Calculated properties

BEEF-vdW predicts that C10H12As2O4 [P-1] has a formation energy per atom of -0.2 eV/atom.